DFT results

r²SCAN gives Ga at the bcc Mo Σ13 (510)[001] symmetric tilt boundary (solute on the Mo site 3.0 Å away from the interface plane, boundary area of 0.76 nm² per solute atom) (remark: this method missed its lab check) a solute segregation energy, referenced to a substitutional site in bulk Mo (negative values favour segregation) of -0.03 eV.